[r2SCAN+rVV10] Pd4Ba3Sb4 [No. 47]: unscreened Drude plasma energy = 3.16 eV, unscreened plasma energy (minimum over polarisation directions) = 2.86 eV, lowest volume plasmon energy Ep = 11.69 eV, solar absorptance at zero transmittance = 58 %, fraction of daylight transmitted by a 10-nm-thick film = 43 %, width of the energy range where the principal components of Re ε differ in sign = 0.00 eV